Computed values

Pt1 Ru1 (P4/nmm, #129) by vdW-DF-cx (remark: without LO-TO splitting) -> highest-frequency Γ mode without LO–TO splitting 244 1/cm
Pt1 S2 Se2 V1 (P3m1, #156) by LDA -> volume per atom 18.2 Å^3/atom
Cu2 Hf1 La1 (P4/mmm, #123), on the lattice of LaHfRh2 by PBEsol -> basal-plane resistivity scaling figure of merit (ρ0λ) 7.671 10⁻¹⁶ Ω m², ρλ figure of merit for c-axis transport 11.63 10⁻¹⁶ Ω m²
Sn1 Sr1 Te4 Tl2 (I-42m, #121) by HSE06 -> calculated direct band gap 1.224 eV